Computed values

When B2BiAs [P-4m2] is calculated with r2SCAN+rVV10, the bulk modulus is 108 GPa.

We ran HSE06 with spin-orbit coupling where it matters, at 300 K on Na2Li2Ca8BiSb3O4 [Pmmm] (carriers: both) and found that its density-of-states mass of the electrons in HSE06 is 0.22 mₑ and its density-of-states mass of the holes in HSE06 is 0.25 mₑ.